DFT results

| crystal | space group | case | method | remark | substitution energy [eV] |
|---|---|---|---|---|---|
| Be2 Mg1 Te3 | Cc | B replacing Be (site 1 of 2), 1 in 12 | HSE06 | - | 3.74 |
| Ag1 Ca2 Pd2 | C2/m | Cu replacing Ag, 1 in 6 | PBEsol | doubtful: it relaxed to a cell whose proportions differ from the given one's by over 8% | 0.21 |
| ilmenite-type CuVO₃ | R3̄ | Pb replacing vanadium, 1 in 8 | LDA | doubtful: it includes the strain energy of another functional's geometry | 6.94 |
| cubic AlSb | - | Au replacing Al, 1 in 27 | LDA | doubtful: it includes the strain energy of another functional's geometry | 1.74 |